Calculated properties

## YAuGe [P63mc]
r²SCAN results
heat of formation: -0.92 eV atom⁻¹

## orthorhombic CaRh₂O₄ [Pnma, #62]
r²SCAN results
heat of formation: -1.66 eV atom⁻¹

## BaGa2H2 [P-3m1]
r²SCAN+rVV10 results
heat of formation: -0.57 eV atom⁻¹

## SiS2 [I-42d]
rev-vdW-DF2 results
heat of formation: -0.57 eV atom⁻¹
experiment: SiS2 (Ibam): formation enthalpy -250.6 kJ/mol (298 K)